{"formula": "TiMn2S6", "sg": "P-3m1", "xc": "r2SCAN+rVV10", "net spin moment [μ_B/atom]": 0.67}
{"formula": "TaZrCrRu", "sg": "P4mm", "xc": "BEEF-vdW", "net spin moment [μ_B/atom]": 0.15}
{"formula": "PdCo8", "sg": "I4/mmm", "xc": "vdW-DF2", "net spin moment [μ_B/atom]": 1.50}
{"formula": "CoO2", "sg": "R-3m", "xc": "DFT (r2SCAN)", "net spin moment [μ_B/atom]": 0.33}
{"formula": "NiVF6", "sg": "R-3", "xc": "hybrid DFT (HSE06)", "remark": "not the ground state", "net spin moment [μ_B/atom]": 0.38}
{"formula": "YRuO3", "sg": "Pnma", "case": "(010) in-plane biaxial strain of +2.4%", "xc": "hybrid DFT (HSE06)", "net spin moment [μ_B/atom]": 0.20}
{"formula": "Ti4NbCo5", "sg": "P4/mmm", "xc": "MS-B86bl", "net spin moment [μ_B/atom]": 0.43}
{"formula": "L12 Co3Pt", "xc": "DFT (PBEsol)", "net spin moment [μ_B/atom]": 1.37}
{"formula": "Mg6LaTi", "sg": "P4/mmm", "xc": "HISS", "remark": "not the ground state", "net spin moment [μ_B/atom]": 0.18}
{"formula": "Ca4CoCuAg2N2", "sg": "I4/mmm", "xc": "BEEF-vdW", "net spin moment [μ_B/atom]": 0.14}
{"formula": "TiPdTe4", "sg": "P-3m1", "case": "cell parameters taken from PtPdTe4", "xc": "DFT (r2SCAN)", "net spin moment [μ_B/atom]": 0.07}
{"formula": "PtNi5", "sg": "P-6m2", "case": "(0001) in-plane biaxial strain of +0.75%", "xc": "DFT (LDA)", "net spin moment [μ_B/atom]": 0.56}
{"formula": "MgFePt2", "sg": "P4/mmm", "case": "(001) in-plane biaxial strain of +0.5%", "xc": "DFT (r2SCAN)", "net spin moment [μ_B/atom]": 0.95}
{"formula": "CuCrSe2", "sg": "R3m", "xc": "HSE12s", "net spin moment [μ_B/atom]": 0.75}
{"formula": "VFeF6", "sg": "R-3", "xc": "optB88-vdW+U+SOC", "net spin moment [μ_B/atom]": 0.37}
{"formula": "Fe3Rh", "sg": "Pm-3m", "experiment": "Fe0.75Rh0.25 (alloy): saturation moment per atom 2.39 μB (0 K)", "xc": "HSE12", "remark": "not the ground state", "net spin moment [μ_B/atom]": 2.69}
{"formula": "CrCuTe4", "sg": "P2/m", "case": "(100) in-plane biaxial strain of +3%", "xc": "HSEsol", "net spin moment [μ_B/atom]": 0.51}
{"formula": "Li2ReBr4Cl2", "sg": "P-1", "xc": "hybrid DFT (HSE06)", "remark": "not the ground state", "net spin moment [μ_B/atom]": 0.33}
{"formula": "MnAl2Te4", "sg": "I-42m", "case": "[001], [110] shear strain component = +3.38%", "xc": "mTASK", "net spin moment [μ_B/atom]": 0.00}
{"formula": "Ta2Ti3C2N3", "sg": "P-6m2", "xc": "hybrid DFT (HSE06)", "net spin moment [μ_B/atom]": 0.25}
{"formula": "MnPt3", "sg": "Pm-3m", "case": "on the lattice of MnFe3", "experiment": "unstrained MnPt3 (Cu3Au type, Pm-3m): saturation moment per atom 1.03 μB (77 K)", "xc": "DFT (LDA)", "net spin moment [μ_B/atom]": 0.00}
{"formula": "CuCd2GaO4", "sg": "I-42m", "xc": "DFT (r2SCAN)", "net spin moment [μ_B/atom]": 0.02}
{"formula": "Fe3Pd2", "sg": "I4/mmm", "xc": "DFT (PBEsol)", "net spin moment [μ_B/atom]": 1.73}
{"formula": "W4TiC5", "sg": "P-6m2", "xc": "rVV10", "net spin moment [μ_B/atom]": 0.06}